With LC-ωPBE-D3(BJ)/SMD//B3LYP-D4 with no outer waters, we obtain for the formation of [Co(C2H3N3)2(H2O)4]³⁺ from [Co(C2H3N3)(H2O)5]³⁺ and C2H3N3 in water with loss of H2O (ligand, in any protonation state: 1,2,4-triazole) (remark: the same calculation in ωB97M-V/SMD missed its lab check; the method's mean absolute error on like measurements is 10.4 log units) a log K for binding at 25 °C of 10.0.